Simulation summary

r2SCAN run on Au3CuPd4 in #139 finished: principal EFG component Vzz at the Pd site = -2.31 ×10²¹ V/m², (Vxx − Vyy)/Vzz at the Pd site = 0.74, Pd NQCC (absolute value) = 36.8 MHz, highest Pd NQR frequency = 10.2 MHz, principal EFG component Vzz at the Cu site = -0.39 ×10²¹ V/m², (Vxx − Vyy)/Vzz at the Cu site = 0.00
r²SCAN+rVV10 run on Bi2CaGa in #123 finished: Ga 4s orbital occupancy per atom = 1.7, EF-referenced center of mass of the occupied Ga 4s partial DOS = -5.28 eV, Ga 4p orbital occupancy per atom = 1.9, Bi 6s orbital occupancy per atom = 1.8, EF-referenced center of mass of the occupied Bi 6s partial DOS = -10.95 eV, Bi 6p orbital occupancy per atom = 3.5
r²SCAN+rVV10 run on HfTaTe4 in #12 (remark: metallic, and in good metals electrons carry most of the heat) finished: Pugh's ratio B/G = 1.37, longitudinal acoustic velocity = 2.71 km s⁻¹, S-wave velocity VS = 1.65 km s⁻¹, vm = 1.82 km s⁻¹, Debye temperature = 177 K, κ_min = 0.36 W/(m K)
r²SCAN+U run on CrH3O3 in #148 finished: ⟨q_Bader⟩(Cr) = 1.93 e, ⟨q_Bader⟩(O) = -1.26 e, ⟨q_Bader⟩(H) = 0.62 e
r²SCAN+rVV10 run on La3As2P in Immm finished: volume per atom = 28.9 Å³ per atom
HSE06 run on disodium chromate in #63 finished: calculated lowest direct bandgap = 4.28 eV, calculated band gap with SOC = 4.28 eV
r2SCAN run on CuNY2 in #63 finished: DOS at EF = 0.44 per eV per atom
r2SCAN run on La2GaSn8 in P4/mmm finished: volume per atom = 28.0 Å³ per atom
r2SCAN run on Cu5Sr2Zn5 in #47 finished: 11 component of the elastic stiffness tensor in Voigt notation = 140 GPa, 12 component of the elastic stiffness tensor in Voigt notation = 67.6 GPa, 13 component of the elastic stiffness tensor in Voigt notation = 59.9 GPa, 22 component of the elastic stiffness tensor in Voigt notation = 112 GPa, 23 component of the elastic stiffness tensor in Voigt notation = 49.0 GPa, 33 component of the elastic stiffness tensor in Voigt notation = 107 GPa
r2SCAN run on Li2CdCl4 in Imma finished: E_f = -1.77 eV atom⁻¹
HSE06 run on NaS4SrV in #11 finished: calculated lowest direct bandgap = 2.20 eV, calculated band gap with SOC = 2.12 eV
r2SCAN run on BCoFe in #51 finished: 11 component of the elastic stiffness tensor in Voigt notation = 432 GPa, 12 component of the elastic stiffness tensor in Voigt notation = 178 GPa, 13 component of the elastic stiffness tensor in Voigt notation = 145 GPa, 22 component of the elastic stiffness tensor in Voigt notation = 367 GPa, 23 component of the elastic stiffness tensor in Voigt notation = 179 GPa, 33 component of the elastic stiffness tensor in Voigt notation = 456 GPa
r2SCAN run on Dy3SbO3 in C2/m finished: shear modulus of elasticity = 49.7 GPa, modulus of elasticity in tension = 130 GPa, negative ratio of transverse to axial strain = 0.30, density = 8.47 g/cc, bulk modulus −V(∂P/∂V) = 109 GPa, universal anisotropic index = 0.12
r2SCAN run on Y2Au3InAl4 in P-4m2 finished: dNN(Au–Al) = 2.43 Å, dNN(In–Al) = 2.69 Å, dNN(Y–Al) = 3.25 Å
r²SCAN+rVV10 run on C24H34CoN2O10 in #2 finished: 11 component of the elastic stiffness tensor in Voigt notation = 23.8 GPa, 12 component of the elastic stiffness tensor in Voigt notation = 13.9 GPa, 13 component of the elastic stiffness tensor in Voigt notation = 20.6 GPa, 22 component of the elastic stiffness tensor in Voigt notation = 29.3 GPa, 23 component of the elastic stiffness tensor in Voigt notation = 19.2 GPa, 33 component of the elastic stiffness tensor in Voigt notation = 43.8 GPa
r2SCAN run on Al2Ga in #70 finished: E_f = 0.09 eV atom⁻¹
r²SCAN+rVV10 run on FIrS in #160, 193Ir nuclear gamma resonance (NGR) spectrum finished: Ir isomer shift relative to Ir metal = -0.81 mm/s
r²SCAN shifted to the HSE06 gap run on Cd2BeO3 in Cmc21 finished: refractive index na at 589 nm = 2.17, refractive index at 589 nm for light polarized along b = 2.16, refractive index for 589 nm light polarised parallel to the c-axis = 2.14
r²SCAN+rVV10 run on BaNa4Sb2 in #166 finished: Ba 5p orbital occupancy per atom = 6.0, occupied Ba 5p band centre relative to the VBM = -13.56 eV, Sb 5s orbital occupancy per atom = 1.7, occupied Sb 5s band centre relative to the VBM = -7.92 eV, Sb 5p orbital occupancy per atom = 4.8, occupied Sb 5p band centre relative to the VBM = -1.02 eV
r2SCAN run on B4Co4Tb in #137 (remark: metallic, and in good metals electrons carry most of the heat) finished: Pugh's ratio B/G = 2.02, longitudinal acoustic velocity = 6.83 km s⁻¹, S-wave velocity VS = 3.73 km s⁻¹, vm = 4.16 km s⁻¹, Debye temperature = 582 K, κ_min = 1.8 W/(m K)
HSE06 run on AgAuBaTe2 in #67 finished: calculated lowest direct bandgap = 1.40 eV, calculated band gap with SOC = 1.07 eV, calculated spin-orbit-corrected direct band-gap energy = 1.27 eV
r2SCAN run on AlGaIr2Ni2Ti2 in #115 finished: ⟨V_Bader⟩(Ti) = 9.0 Å^3, ⟨V_Bader⟩(Ni) = 13.1 Å^3, ⟨V_Bader⟩(Ir) = 22.7 Å^3, ⟨V_Bader⟩(Ga) = 12.2 Å^3, ⟨V_Bader⟩(Al) = 5.9 Å^3
r2SCAN run on F12In3KTl2 in #166 finished: ⟨V_Bader⟩(K) = 19.3 Å^3, ⟨V_Bader⟩(Tl) = 35.5 Å^3, ⟨V_Bader⟩(In) = 11.2 Å^3, ⟨V_Bader⟩(F) = 16.7 Å^3
r2SCAN run on PPtS2Y4 in #10 finished: Y-4d N(EF) per eV per Y atom = 0.79, Pt-5d N(EF) per eV per Pt atom = 0.17, P-3p N(EF) per eV per P atom = 0.086, S-3p N(EF) per eV per S atom = 0.051
HSE06 run on EuKO8Se2 in #2 finished: calculated lowest direct bandgap = 3.14 eV
r2SCAN run on Al11Hf4Si in #47 finished: dNN(Hf–Si) = 2.77 Å, dNN(Hf–Al) = 2.79 Å, minimum Al–Al interatomic distance = 2.80 Å
r²SCAN+rVV10 run on Pd5Se12Te in #12 finished: ρλ product along the least favorable axis = 135 ×10⁻¹⁶ Ω m²
r²SCAN+rVV10 run on K2CeSc2Se6 in C2/m finished: ⟨V_Bader⟩(K) = 22.1 Å^3, ⟨V_Bader⟩(Ce) = 19.2 Å^3, ⟨V_Bader⟩(Sc) = 10.9 Å^3, ⟨V_Bader⟩(Se) = 37.8 Å^3
r2SCAN run on Ir2RhZr4 in #166 finished: Re(ε) at 633 nm = -1.0, imaginary relative permittivity (2nk) at 633 nm = 17
r2SCAN run on Ta2NiPt9 in P4/mmm finished: compression modulus = 258 GPa
r2SCAN run on SrPd4In2Ga in R-3m finished: In NQCC (absolute value) = 203 MHz, highest In NQR frequency = 33.8 MHz, principal EFG component Vzz at the Ga site = -2.42 ×10²¹ V/m², (Vxx − Vyy)/Vzz at the Ga site = 0.00, Ga NQCC (absolute value) = 9.99 MHz, highest Ga NQR frequency = 5.00 MHz
r2SCAN run on Cs2NpO12Pa3 in #166 finished: principal EFG component Vzz at the Np site = 9.62 ×10²¹ V/m², (Vxx − Vyy)/Vzz at the Np site = 0.00